Calculated properties

2×1-reconstructed silicon (100) surface with each dimer capped by one OH and one H, every OH at the same end along the row, reaction O-H* + O-Sn(NMe2)3* → (O)2Sn(NMe2)2* + HNMe2 (later ligand exchange; following O-H* + Sn(NMe2)4 → O-Sn(NMe2)3* + HNMe2; the grafted Sn is bonded to one O of the surface), lateral cell size 1.18 nm² by r²SCAN+rVV10 (remark: so low a frequency is only rough) -> lower bound on the magnitude of the unstable-mode frequency at the transition state 45 cm-1
aqueous Sn-O scission with HF as the etching species (Sn(OH)2F-OSn(OH)3 cluster for SnO2), extra explicit waters: 3, etchant: 1 M, path: new group binds to the metal first by ωB97M-V/SMD//B3LYP-D4 (remark: this method missed its lab check; includes the metal's uptake of water; the metal may hold too few waters; forms with a further bridge, which can be much lower, were left out) -> Gibbs free energy of the intermediate (bond intact, new non-water ligand on the metal) relative to the separated reactants at 25 °C -134.4 kJ mol⁻¹, free energy of the second transition state (Sn–O bond breaking and hydrogen transfer) with respect to the isolated reactants at 25 °C -80.4 kJ mol⁻¹
gallium zinc oxide (amorphous, 5 Ga per 1 Zn), Ga atom (bonded to 4 O; 3.71 Å from the defect) at an O vacancy holding one H (charge -1; as H on metal; the missing O was bonded to 3 Ga; nearest metals Ga at 1.5 Å, Ga at 1.5 Å, Ga at 1.8 Å, Ga at 3.3 Å and Ga at 3.5 Å) by LAK on r²SCAN geometries (remark: such values missed their lab check; a learned potential made the glass; metals trap two of the electrons) -> gallium-71 quadrupolar coupling C_Q 16.8 MHz
Ge(100)-(2×1) fully covered by OH–Ge–Ge–H dimers, all oriented the same way within the row, etch step (*Ge)2(*GeH)Ge(OH) + H2O(g) → (*Ge)2Ge(OH)2 + *GeH2 (H2O breaking the Ge-Ge dimer bond), Ge centre, initial d(Ge–O) = 1.80 Å, d(Ge–Ge) = 2.44, 2.45, 2.51 Å, breaking the bond initially 2.51 Å long, 1.28 nm² cell by RPBE//r²SCAN+rVV10 (remark: not checked against measurements) -> energy of adsorption before reaction (negative = favourable) -0.30 eV, E(product) − E(separated reactants) 0.41 eV
adsorbate-free Al(111) surface, ordered monolayer of the amine C12H27N (R-NH2 → RNH2*, R = dodecyl), 4.15 molecules/nm², 2 per cell by r²SCAN+rVV10 on rev-vdW-DF2 geometries (remark: not checked against measurements) -> φ (uncoated substrate) 4.15 eV
OH-terminated amorphous SiO2 (4.1 OH nm⁻²), surface O atom (bonded to Si, and to Sb of the adsorbate; 0.4 Å below the adsorbate-free surface's top heavy atom; one of 2 alike) beside the adsorbed product of the step O-H* + O-SbCl2* → (O)2SbCl* + HCl (earlier: SbCl3 binds at O-H and loses Cl as HCl), adsorbed at an areal density of 0.69/nm² by PBEsol ΔSCF on r²SCAN+rVV10 geometries (remark: its lab check passed, but had no case like this; one small patch, and a learned potential made the glass; the surface is metastable, as it has a lower form; the product may have lower forms; less sure, as electrons probably drifted into a level that the hole pulls down) -> O 1s core ionization energy (relative to the vacuum level of the surface with no adsorbate, calibrated using one experimental peak) 537.47 eV, ΔBE(O 1s) vs. the substrate peak -0.69 eV
Al2SbAs [P-4m2], Nb_Al, chemically ordered alloy by DFT-HSE06 -> emission bandwidth at 300 K for electron capture by a center of charge +1 0.21 eV
Mg substituting for Al paired with O substituting for N at the 180° domain wall on (10-10) in wurtzite AlN, IDB*-type inversion domain wall (zigzag), defect in the 0 charge state at (0.333, 0.667, 0) and (-0.333, 0.333, 0) of the non-polar reference cell, areal defect density 1/185 Å⁻², flat-wall migration by r²SCAN+rVV10 (remark: not checked against measurements) -> highest overall energy barrier for domain-wall motion past the defect in the easier direction 6.254 eV, overall energy barrier for the domain wall to pass the defect, harder direction 6.254 eV, DW migration barrier, defect-free, same wall area 6.034 eV
H-covered Ir(111) at a coverage of 15.7 H atoms/nm², starting from the clean surface, removal of one surface atom as IrH(g), A = 0.76 nm² per surface cell by RPBE//r²SCAN+rVV10 (remark: not checked against measurements; an upper bound) -> removal energy at the easiest site found, with any ligands taken from the surface 6.84 eV
m-ZrO2 (001) slab in vacuum (P21/c, 2 cation layers), with 2 adsorbed H2O per face in a 27 Å² surface unit cell by r²SCAN+rVV10 (remark: this method missed its lab check; the bare film is only metastable) -> binding energy per adsorbed H2O relative to the pristine film (negative for favorable binding) -1.746 eV
one adsorbed C atom on an Os(0001) substrate by transition-state theory on PBEsol with r²SCAN+rVV10's prefactor (remark: the same calculation in r2SCAN+rVV10 missed its lab check on barriers) -> site-to-site jump frequency per path along the easiest direction at 25 °C 0.0047 s⁻¹, site-to-site jump frequency per path along the easiest direction at 100 °C 5.8 s⁻¹, site-to-site jump frequency per path along the easiest direction at 250 °C 20000 s⁻¹, site-to-site jump frequency per path along the easiest direction at 400 °C 1.8e+06 s⁻¹
clean NiSi(010) surface (indexed in Pnma with b as the shortest axis), Ge atom (bonded to 4 Cl, and to Si of the surface) of intact adsorbed GeCl4, adsorbed at an areal density of 0.89/nm² by r²SCAN ΔSCF on r²SCAN+rVV10 geometries (remark: not checked against measurements; the thin slab distorts; the surface is metastable, as it has a lower form; partly dissociated, with a bond stretched by over 18%; a 3p hole stands in for the 3d one; at best metastable, as a reacted form is lower) -> work-function-corrected Ge 3d5/2 binding energy shift vs. Ge with 4 bonded Cl neighbours in GeCl4 vapour (Φ of the adsorbate-free surface added) -4.26 eV, Ge 3d5/2 binding-energy shift excluding final-state relaxation, with the pre-adsorption surface work function added (reference: Ge bonded to 4 Cl in gas-phase GeCl4) -1.21 eV, final-state (FS) term of the Ge 3d5/2 CLS (ref. Ge bound to 4 Cl in GeCl4 gas, adsorbate-free surface WF added) -3.05 eV